Computed values

We ran PBE-D4 on SiO₂ zeolite TON with 4 bridging CF₂ groups and found that its stiffness under even strain is 27.3 GPa, its refractive index is 1.492 and its static permittivity is 3.79.